Computed values

compound & symmetry & system & functional & remark & result \\
\hline
non-crystalline InGaZnO$_{4}$ carrying 6.9 OH per nm² of surface & - & N atom (in C10H31N5Ta; bonded to 2 C and Ta, and to Ga of the surface) of reacted Ta(NMe2)5 (turned into C10H31N5Ta (with H from the slab, on Ga and O)), 0.86 nm⁻² coverage & HSE06 ΔSCF on r2SCAN+rVV10 geometries & not checked against measurements; one small patch, and a learned potential made the glass; the surface is metastable, as it has a lower form; other products may be lower & core-level N 1s binding-energy shift (relative to N bonded to 2 C and Ta in gaseous Ta(NMe2)5, the mean over its unlike such atoms) 0.63 eV \\
hydroxylated monoclinic HfO2(-111), with 2.3 terminal OH and 2.3 bridging OH per nm² & - & surface Hf atom (bonded to 6 O, and to N of the adsorbate; 1.8 Å below the adsorbate-free surface's top heavy atom; one of 2 alike) beside the adsorbed product of the step O-H* + Zr(NMe2)4 → O-Zr(NMe2)3* + HNMe2, coverage 0.76 per nm² & PBEsol ΔSCF on r2SCAN+rVV10 geometries & its lab check passed, but had no case like this; its calibration, in a metal, may not carry over; the product may have lower forms; less sure for a transition metal in a compound & Hf 4f7/2 binding energy (referenced to the vacuum level of the adsorbate-free surface, calibrated to one measured line) 20.91 eV \\
polar orthorhombic (Pca21) ZrO$_{2}$ with Sr on 6.25% of the cation sites and Mo on 6.25% of the cation sites & - & fully relaxed, one Zr$_{28}$Sr$_{2}$Mo$_{2}$O$_{64}$ special quasirandom structure (SQS), single-domain, x_1 along the long axis and x_3 along P, with P referenced to fluorite & GGA-PBEsol & not checked against measurements; uncertain, as one strain is very soft & d$_{31}$ -6.8 pm/V; d$_{32}$ -3.1 pm/V; d$_{15}$ -4.7 pm/V; d$_{24}$ 12.9 pm/V \\
exchange reaction ZnCl$_{2}$(g) + SiH$_{2}$Cl$_{2}$(g) → ZnHCl(g) + SiHCl$_{3}$(g) & - & - & ωB97X-D3(BJ) & - & Zn–H internuclear separation for the new bond in the first-listed product 1.52 Å; Zn-H Mayer BO (bond formed, product 1) 0.96; Hirshfeld charge q(Zn) in the first product 0.45 e; length of the new silicon–chlorine bond in the second reaction product 2.03 Å; Mayer bond order of the second product's new silicon–chlorine bond 1.22; partial atomic charge of silicon in the second product (Hirshfeld method) 0.35 e \\
gas-phase dissociative ionization e⁻ + acac → CH3CCHC(O)CH3 + O⁺ + 2 e⁻ & - & parent molecule: the neutral radical of the acetylacetonato ligand & PBE0-D3(BJ)//ωB97X-D3(BJ) & not checked against measurements & 0 K thermochemical threshold energy 19.26 eV \\
cubic Cu & Fm$\bar{3}$m, No. 225 & [011]-oriented step edge on the (100) face, non-reconstructed (5 $\bar{1}$ 1) vicinal slab, 1 ML step height, 6.3 Å terrace width & r2SCAN+rVV10 on rescaled PBEsol geometries & this method missed its lab check & energy to form one repeat length of step edge 185 meV; formation energy per unit length of step edge 73.4 meV/Å \\
non-crystalline SiO$_{2}$ with 4.1 surface OH groups per square nanometer & - & reaction [C2H3O2]* + HfCp2Me2 → Me* + [C2H3O2]Hf(C5H5)2Me (HfCp2Me2 = bis(cyclopentadienyl)dimethylhafnium) at a full inhibitor layer of acetic acid (bound by AcOH + OH* → C2H3O2* + H2O; 3.4 per nm²), A = 1.45 nm² per cell & rev-vdW-DF2//r2SCAN+rVV10 & not checked against measurements; one patch of a glass that a learned potential made; the slab has a lower form & reaction energy with the products still adsorbed, referenced to the separated reactants -1.66 eV \\
gas-phase ion-pair formation e⁻ + Ga(NMe3) → Ga⁻ + NMe3⁺ + e⁻ & - & - & PBE0-D3(BJ)//ωB97X-D3(BJ) & not checked against measurements; an atom's spin-orbit lowering may be too small & 0 K thermochemical threshold energy 7.78 eV \\
gas-phase dissociative ionization e⁻ + MoMeF3 → MoMeF2 + F⁺ + 2 e⁻ & - & - & B2GP-PLYP-D3(BJ)//ωB97X-D3(BJ) & not checked against measurements & 0 K thermochemical threshold energy 22.45 eV \\
CH$_{3}$C(CH$_{2}$)CH$_{3}$/t-MoSi$_{2}$(112) (Si-terminated) & - & - & detailed balance with unit sticking on r2SCAN+rVV10//rev-vdW-DF2 & the same calculation in rev-vdW-DF2 missed its lab check on binding energies & log10 of the desorption rate constant in s⁻¹ at 200 °C 4.4; log10 of the desorption rate constant in s⁻¹ at 300 °C 6.7; log10 of the desorption rate constant in s⁻¹ at 400 °C 8.4 \\
the reaction CCCHCHC(C)CC* → CHCHCC* + CCCC* on Ru(10-15) & - & - & optB88-vdW//rev-vdW-DF2 & not checked against measurements & surface reaction energy ΔE, each adsorbate in its own cell 0.28 eV \\
3C-SiC & F-43m & La on Si's site, charge -1, no free-carrier scattering & r2SCAN + T-matrix and Boltzmann transport & this method missed its lab check on dopants that give free carriers; the defect's scattering is probably a little low; may not be converged in the phonon mesh; rough, as it's largely extrapolated to long waves & lattice thermal conductivity (LTC) with 1 × 10^21 defects/cm^3 at T = 300 K 48.5 W/m·K \\